Calculated properties

Task: estimate the rev-vdW-DF2 result for Ru(CH2CHCHCH2)(CO)/Ru(0001).
Answer: adsorbate net charge from Bader charge analysis -0.57 e, ΔΦ_ads at an area of 1.02 nm² per adsorbate -0.54 eV and highest harmonic vibrational frequency of the adsorbate 3052 cm-1

Task: estimate the rev-vdW-DF2 result for CH adsorbed on the N-terminated (10-11) surface of ε-TaN.
Answer: adsorbate net charge from Bader charge analysis -1.19 e, ΔΦ_ads at an area of 1.12 nm² per adsorbate -0.01 eV and highest harmonic vibrational frequency of the adsorbate 2960 cm-1

Task: estimate the r²SCAN+rVV10 result for acetone adsorbed on bare α-Al2O3(0001) (coverage 0.73 per nm², intact).
Answer: Q_Bader(adsorbate), net 0.01 e and ΔE_vac on adsorption -1.00 eV

Task: estimate the rev-vdW-DF2 result for PH/Co(0001).
Answer: adsorbate net charge from Bader charge analysis -0.19 e, ΔΦ_ads at an area of 0.85 nm² per adsorbate -0.32 eV and highest harmonic vibrational frequency of the adsorbate 2253 cm-1

Task: estimate the rev-vdW-DF2 result for atomic hydrogen adsorbed on IrAl(110) exposing both Al and Ir atoms.
Answer: adsorbate net charge from Bader charge analysis -0.11 e, ΔΦ_ads at an area of 1.02 nm² per adsorbate -0.03 eV and highest harmonic vibrational frequency of the adsorbate 2040 cm-1

Q: What does r²SCAN+rVV10 give for H2S adsorbed on bare Cu(111) (coverage 1.14 per nm², intact)?
A: The Q_Bader(adsorbate), net is 0.10 e and the adsorbate-induced work-function shift, Δφ is -0.72 eV.

Task: estimate the rev-vdW-DF2 result for Ti(CH3)(NH)Cl3 on N/Ti-terminated TiN(100).
Answer: adsorbate net charge from Bader charge analysis -1.36 e, ΔΦ_ads at an area of 1.07 nm² per adsorbate 1.64 eV and highest harmonic vibrational frequency of the adsorbate 3415 cm-1

Q: What does rev-vdW-DF2 give for AlClF adsorbed on Al-terminated Al3Ta(110)?
A: The adsorbate net charge from Bader charge analysis is -0.45 e, the ΔΦ_ads at an area of 1.4 nm² per adsorbate is 0.34 eV and the highest harmonic vibrational frequency of the adsorbate is 523 cm-1.

Q: What does rev-vdW-DF2 give for Ti(cyclo[CCHCHCHCH])(N(CH3)2)3 adsorbed on Al-terminated γ-TiAl(110)?
A: The adsorbate net charge from Bader charge analysis is -1.51 e, the ΔΦ_ads at an area of 1.83 nm² per adsorbate is -0.69 eV and the highest harmonic vibrational frequency of the adsorbate is 3136 cm-1.

Q: What does rev-vdW-DF2 give for CH2CHCH2O adsorbed on the Rh(111) surface precovered with 5.7 × 10^14 CO/cm² (1.57 nm² cell)?
A: The adsorbate net charge from Bader charge analysis is -0.29 e, the ΔWF on adsorption is -0.48 eV and the highest harmonic vibrational frequency of the adsorbate is 3101 cm-1.

Task: estimate the rev-vdW-DF2 result for surface-bound BC on silicon-terminated CoSi2(111).
Answer: adsorbate net charge from Bader charge analysis -2.08 e, ΔΦ_ads at an area of 1.12 nm² per adsorbate -0.28 eV and highest harmonic vibrational frequency of the adsorbate 1231 cm-1

Task: estimate the r²SCAN+rVV10 result for atomic H adsorbed on α-quartz SiO2(0001) with 9.7 geminal silanols per nm² (coverage 0.70 per nm²).
Answer: Q_Bader(adsorbate), net 0.01 e, ΔE_vac on adsorption 0.00 eV and absolute net spin population of the adsorbate from Hirshfeld analysis 0.87 μB

Task: estimate the r²SCAN+rVV10 result for SiMe2Cl2 adsorbed on bare Ge(100), with buckled dimers (p(2×2)) (coverage 0.78 per nm², intact) (remark: at best metastable, as a reacted form is lower in r2SCAN+rVV10).
Answer: Q_Bader(adsorbate), net 0.01 e and ΔE_vac on adsorption -0.26 eV

Q: What does rev-vdW-DF2 give for cyclo[CH(Si)CHCHCHCH] adsorbed on Mo/Si-terminated tetragonal MoSi2(110)?
A: The adsorbate net charge from Bader charge analysis is -0.19 e, the ΔΦ_ads at an area of 1.25 nm² per adsorbate is -0.41 eV and the highest harmonic vibrational frequency of the adsorbate is 3133 cm-1.

Task: estimate the rev-vdW-DF2 result for CH3NH on Al/Ni-terminated NiAl(110).
Answer: adsorbate net charge from Bader charge analysis -0.66 e, ΔΦ_ads at an area of 0.94 nm² per adsorbate -0.53 eV and highest harmonic vibrational frequency of the adsorbate 3340 cm-1

Task: estimate the r²SCAN+rVV10 result for SiH2Cl2 on the hydroxylated (0001) surface of hexagonal La2O3 carrying 10.0 OH groups per nm² (coverage 0.83 per nm², intact) (remark: partly dissociated, with a bond stretched by over 18%; one of several forms of this termination; the surface is metastable, as it has a lower form; at best metastable, as a reacted form is lower in r2SCAN+rVV10; a bond of the surface opens).
Answer: Q_Bader(adsorbate), net -0.01 e and ΔE_vac on adsorption 1.25 eV

Task: estimate the rev-vdW-DF2 result for Mo(NH2)Cp2 adsorbed on Mo/N-terminated β-Mo2N(001).
Answer: adsorbate net charge from Bader charge analysis -0.82 e, ΔΦ_ads at an area of 1.62 nm² per adsorbate -0.66 eV and highest harmonic vibrational frequency of the adsorbate 3425 cm-1

Task: estimate the r²SCAN+rVV10 result for SiH2/β-Si3N4(0001) with 6.0 NH2 and 6.0 NH per nm² (coverage 0.67 per nm², intact).
Answer: Q_Bader(adsorbate), net -0.01 e and ΔE_vac on adsorption 0.92 eV

Task: estimate the r²SCAN+rVV10 result for MeSH adsorbed on bare NiSi(010), in the setting Pnma, whose b is the shortest axis (coverage 0.89 per nm², intact) (remark: the thin slab distorts; the surface is metastable, as it has a lower form; at best metastable, as a reacted form is lower in r2SCAN+rVV10).
Answer: Q_Bader(adsorbate), net 0.08 e and adsorbate-induced work-function shift, Δφ -0.83 eV

Task: estimate the rev-vdW-DF2 result for SiBrI* on Si-terminated HfSi(210) (cell axes b < c < a).
Answer: adsorbate net charge from Bader charge analysis -0.68 e, ΔΦ_ads at an area of 1.07 nm² per adsorbate 0.10 eV and highest harmonic vibrational frequency of the adsorbate 303 cm-1

Q: What does r²SCAN+rVV10 give for H2S adsorbed on bare RuAl(110) (coverage 1.00 per nm², intact) (remark: at best metastable, as a reacted form is lower in r2SCAN+rVV10)?
A: The Q_Bader(adsorbate), net is -0.10 e and the adsorbate-induced work-function shift, Δφ is -0.62 eV.

Task: estimate the r²SCAN+rVV10 result for adsorption system of HBr on hydroxylated HfO2(001) (monoclinic phase), 7.6 bridging OH nm^-2 (coverage 0.95 per nm², intact) (remark: at best metastable, as a reacted form is lower in r2SCAN+rVV10).
Answer: Q_Bader(adsorbate), net -0.02 e and ΔE_vac on adsorption 0.30 eV

Q: What does rev-vdW-DF2 give for cyclo[CH(SiH2)CHCHCHCH]* on Co/Si-terminated CoSi(100)?
A: The adsorbate net charge from Bader charge analysis is -0.59 e, the ΔΦ_ads at an area of 1.17 nm² per adsorbate is -0.54 eV and the highest harmonic vibrational frequency of the adsorbate is 3097 cm-1.

Task: estimate the r²SCAN+rVV10 result for MeOH adsorbed on hydroxylated anatase TiO2(001), with 4.7 terminal OH per nm² (coverage 0.78 per nm², intact) (remark: the real surface's reconstruction is left out).
Answer: Q_Bader(adsorbate), net 0.04 e and ΔE_vac on adsorption -0.06 eV

Q: What does rev-vdW-DF2 give for Ti(CH2)(CH3)Cp2 adsorbed on Si/Ti-terminated C54-TiSi2(131) (axes a < b < c)?
A: The adsorbate net charge from Bader charge analysis is -1.04 e, the ΔΦ_ads at an area of 1.84 nm² per adsorbate is -0.80 eV and the highest harmonic vibrational frequency of the adsorbate is 3158 cm-1.

Task: estimate the rev-vdW-DF2 result for atomic N adsorbed on Sc/Si-terminated ScSi(010) (axes c < a < b).
Answer: adsorbate net charge from Bader charge analysis -1.75 e, ΔΦ_ads at an area of 1.16 nm² per adsorbate 0.24 eV and highest harmonic vibrational frequency of the adsorbate 504 cm-1

Task: estimate the r²SCAN+rVV10 result for AlN(0001) with three F for every four top Al atoms and adsorbed SiCl4 (coverage 1.00 per nm², intact) (remark: the slab has an unscreened polarization field; at best metastable, as a reacted form is lower in r2SCAN+rVV10; a bond of the surface opens).
Answer: Q_Bader(adsorbate), net 0.10 e and ΔE_vac on adsorption 0.24 eV

Task: estimate the rev-vdW-DF2 result for Co(acac)2 adsorbed on Al/Co-terminated CoAl(110) precovered with 5.0 CH3 per nm² (1.6 nm² cell, acac: acetylacetonate).
Answer: adsorbate net charge from Bader charge analysis -0.10 e, ΔWF on adsorption 0.07 eV and highest harmonic vibrational frequency of the adsorbate 3104 cm-1

Q: What does r²SCAN+rVV10 give for CoCp2 adsorbed on bare Ir(111) (coverage 0.98 per nm², intact) (remark: partly dissociated, with a bond stretched by over 18%)?
A: The Q_Bader(adsorbate), net is -0.05 e, the adsorbate-induced work-function shift, Δφ is -1.82 eV and the absolute net spin population of the adsorbate from Hirshfeld analysis is 0.00 μB.

Task: estimate the r²SCAN+rVV10 result for adsorbed SiH3(NiPr2) on a fluorinated monoclinic ZrO2 (-111) surface carrying 18.0 F atoms per nm² (coverage 0.75 per nm², intact) (remark: the surface is metastable, as it has a lower form; a bond of the surface opens).
Answer: Q_Bader(adsorbate), net 0.17 e and ΔE_vac on adsorption -0.72 eV

Task: estimate the rev-vdW-DF2 result for SiCl2I adsorbed on Si-terminated ZrSi2(021) (axes c < a < b).
Answer: adsorbate net charge from Bader charge analysis -0.44 e, ΔΦ_ads at an area of 0.92 nm² per adsorbate -0.18 eV and highest harmonic vibrational frequency of the adsorbate 524 cm-1

Task: estimate the rev-vdW-DF2 result for SiH2I2 adsorbed on Si-terminated PtSi(011) (axes b < a < c) precovered with 6.3 Cl per nm² (1.58 nm² cell) (remark: the surface itself rearranges).
Answer: adsorbate net charge from Bader charge analysis 0.03 e, ΔWF on adsorption 0.08 eV and highest harmonic vibrational frequency of the adsorbate 2196 cm-1